Calculated properties

With r²SCAN+rVV10, we obtain for KH2At (P2_1/m, monoclinic) an electron effective mass m* of 0.46 m_e.
With DFT (r2SCAN), we obtain for Na3SbS3 (trisodium thioantimonite) (P2_13, cubic) an absolute value of the nuclear quadrupole coupling constant of sulfur of 21.6 MHz and a max. NQR freq. (S) of 10.8 MHz.